DFT results

| Formula | Space group | Case | Functional | Remark | Result |
|---|---|---|---|---|---|
| tetragonal HfS | I41md, No. 109 | (001)-plane biaxial strain: -1% | MACE-MPA-0+D3(BJ) (machine-learned potential) | without LO-TO splitting | ω_max(Γ) 296 cm^-1 |
| monoclinic Pt2SSe3 | Cm, No. 8 | - | HSE06+D3(BJ) | - | computed energy band gap 0.00 eV |
| tetragonal RuTi2 | I4/mmm, No. 139 | - | GAM | - | formation energy from the elements -0.45 eV per atom |
| V3Cr | P4/mmm | - | hybrid DFT (HSE06) | - | formation energy from the elements 0.21 eV per atom |
| triclinic Mg4ZnCdSe6 | P1, No. 1 | - | DFT (PBEsol) | - | polycrystalline longitudinal elastic wave velocity vl 4.249 km s⁻¹; isotropic aggregate VS 2.027 km s⁻¹; θD from elastic constants 229.7 K |
| LaCdSi2 | P-3m1 | - | hybrid DFT (HSE06) | - | bulk modulus K 70 GPa |
| orthorhombic CuBiTiS4 | Imma, No. 74 | in the CuBiHfS4 lattice | hybrid DFT (HSE06) | - | computed minimum vertical band gap 0.848 eV |
| tetragonal TiGeO4 | I-4m2, No. 119 | (110)-plane biaxial strain: -1.2% | r2SCAN+D3(BJ) | - | mean electronic dielectric constant ε∞ 4.848; n_avg (long-wavelength limit, mean over directions) 2.202 |